{"formula": "La2SnO", "case": "(001) film, about 9 Å thick (on the ordered crystal's own axes), with Y for the outermost La", "xc": "HSE06 hybrid DFT", "average DOS within approximately ±0.2 eV of the Fermi level [states/eV per atom]": 0.180}
{"formula": "Ba3Ti2O6", "sg": "I4/mmm, tetragonal", "case": "(101) surface plane, 11.7 Å slab", "xc": "optPBE-vdW", "average DOS within approximately ±0.2 eV of the Fermi level [states/eV per atom]": 0.531}